DFT results

Q: What does PBEsol on HSE06 geometries give for the La_Zr–Al_Zr center in m-zirconium dioxide (charge -1, spin 1/2, about C1 symmetry, nucleus: Zr with 7 O at 2.03 to 2.36 Å, 2.15 Å from the atom with the most spin) (remark: this charge is never the stable one)?
A: The ⁹¹Zr quadrupole coupling constant CQ is -39.2 MHz and the Voronoi spin population of the atom is -0.013 electrons.